| crystal | space group | method | result |
|---|---|---|---|
| trigonal BaZn$_{3}$Se$_{4}$ | No. 152 | r²SCAN+rVV10 | mean atomic volume 25.5 A^3/atom |
| monoclinic Sn(NO$_{3}$)$_{4}$ | No. 14 | r²SCAN+rVV10 | magnetization M 0.00 μ_B/atom |
| orthorhombic TaCoAs | No. 62 | r²SCAN | maximum magnetic moment on an individual atom 0.80 μB; saturation magnetisation μ_0M_s 0.22 T; magnitude of the spin polarisation P at the Fermi energy 6 %; lowest energy among non-FM spin configurations, referenced to FM 15 meV per magnetic atom |
| rhombohedral In$_{2}$GaAlAs$_{4}$ | No. 160 | r²SCAN+rVV10 | mean atomic volume 25.3 A^3/atom |
| Ca5Si4B30 | Cmmm | r²SCAN | ρ$_{calc}$ 2.42 g/cm^3; energy relative to competing phases 38 meV/atom; cohesive energy per atom 5.90 eV/atom; D(E$_{F}$) 0.03 per eV per atom |
| rhombohedral Zr$_{3}$C$_{2}$As$_{2}$ | No. 166 | GGA-PBEsol | mean atomic volume 15.4 A^3/atom |
| monoclinic ZrSb$_{3}$ | No. 11 | r²SCAN+D3 | mean atomic volume 25.6 A^3/atom |
| cubic MgInF$_{3}$ | No. 221 | HSE06 | calculated minimum direct band gap 4.03 eV |